DFT results

When Fe3Co (P4/mmm) is calculated with r2SCAN, the formation energy E_f of the most favorable swap defect between two different elements is 0.00 eV.